crystal & symmetry & system & theory & remark & substitution energy E$_{sub}$ [eV] \\
\hline
tetragonal K$_3$ZnF$_6$ & I4/m, #87 & substitutional barium impurity at the potassium site (8-fold site), site fraction 1/9 & HSE06 hybrid DFT & - & -6.88 \\
rhombohedral Y$_8$Sb$_3$PTe$_4$ & R-3m, #166 & substitutional bismuth impurity at the antimony site, site fraction 1/6 & DFT (PBEsol) & - & 0.63 \\
δ1-molybdenum mononitride & - & substitutional sodium impurity at the molybdenum site, site fraction 1/27 & r2SCAN meta-GGA & doubtful & -0.91 \\
La5Ru2 & P-1 & Au substituting for Ru, 1 in 8 & HSE06 hybrid DFT & - & -0.73 \\
hexagonal Ti$_2$Sn & P6$_3$/mmc, #194 & substitutional silicon impurity at the tin site, site fraction 1/12 & SG4 & doubtful: it includes the strain energy of another functional's geometry & -0.61 \\
orthorhombic ZrCuGe & Pnma, #62 & substitutional scandium impurity at the zirconium site, site fraction 1/8 & HSE06 hybrid DFT & - & -0.05 \\
orthorhombic In$_2$SnO$_5$ & Cmcm, #63 & substitutional germanium impurity at the indium site, site fraction 1/8 & SOGGA11 & doubtful: it includes the strain energy of another functional's geometry & 1.41 \\
orthorhombic La$_2$Au$_4$GaGe$_3$ & C222, #21 & substitutional tin impurity at the germanium site (4-fold site), site fraction 1/9 & HSE06 hybrid DFT & - & -0.09 \\
trigonal Ba$_2$H$_2$O$_2$ClI & P3m1, #156 & substitutional selenium impurity at the chlorine site, site fraction 1/4 & MACE-MPA-0+D3(BJ) (machine-learned potential) & - & 2.55 \\
tetragonal NiCu$_2$Al & P4/mmm, #123 & substitutional indium impurity at the aluminum site, site fraction 1/8 & HSE06 hybrid DFT & - & 1.02 \\
trigonal Ru$_2$Co & P-3m1, #164 & substitutional iron impurity at the ruthenium site, site fraction 1/18 & DFT (PBEsol) & - & -0.08 \\
trigonal IrCu$_2$ & P-3m1, #164 & substitutional palladium impurity at the copper site, site fraction 1/18 & SevenNet-0 (machine-learned potential) & - & -0.18 \\
trigonal Ba$_3$ScPb$_2$O$_9$ & P-3m1, #164 & substitutional cadmium impurity at the lead site, site fraction 1/4 & MS0 & doubtful: it includes the strain energy of another functional's geometry & 2.43 \\
hexagonal Cu$_3$Sn & P6$_3$/mmc, #194 & substitutional tungsten impurity at the copper site, site fraction 1/18 & r2SCAN meta-GGA & doubtful & 2.20 \\
hexagonal Ba$_3$FeN$_3$ & P6$_3$/m, #176 & substitutional carbon impurity at the nitrogen site, site fraction 1/12 & MACE-MPA-0 (machine-learned potential) & - & 2.14 \\
chalcopyrite silver aluminum selenide & - & substitutional carbon impurity at the selenium site, site fraction 1/16 & HSE06 hybrid DFT & - & 5.26 \\